{"compound": "interstitial O at the coincidence interface of C54 TiSi2(001) with N-terminated wurtzite AlN(000-1)", "system": "most stable site, one solute atom per 0.79 nm², matched at 4:9 surface cells, rotated by 0.1°, AlN strained by 2.5% and 1.9%, with a the shortest axis and c the longest", "method": "DFT (r2SCAN)", "remark": "an idealized interface, with no sites tried inside the AlN", "distance from the O solute to the nearest Si atom [Å]": 1.69, "distance from the O solute to the nearest Ti atom [Å]": 2.00, "Bader charge of solute O [e]": -1.55, "site volume of the O solute from Voronoi tessellation [Å³]": 10.6}